{"compound": "elementary step Mo(CH2CHCHCH2)2* + * → Mo(CH2CHCHCH2)(CH2CHCCH2)* + H* on Mo(110)", "method": "optB88-vdW//rev-vdW-DF2", "remark": "this method puts whole depositions too far uphill", "reaction energy (each species adsorbed separately) [eV]": -0.28}
{"compound": "the reaction cyclo[C(C(C)(CH3))CHCHC(CH2)CHCH]* + O* → cyclo[C(C(C)(CH3))CHCC(CH2)CHCH]* + OH* on Ru(0001)", "method": "optB88-vdW//rev-vdW-DF2", "remark": "not checked against measurements", "reaction energy (each species adsorbed separately) [eV]": 1.12}